| formula | symmetry | case | theory | result |
|---|---|---|---|---|
| Cs5LiS6 | Amm2 | - | GGA-PBE | volume 40.9 Å³/atom |
| ordered In₀.₅Al₀.₅Sb | P-4m2 | sheared by +3% between the [001] and [110] axes | PET-MAD-S 1.6 (machine-learned potential) | lowest optical phonon at the zone centre (negative if imaginary) 49.00 cm⁻¹ |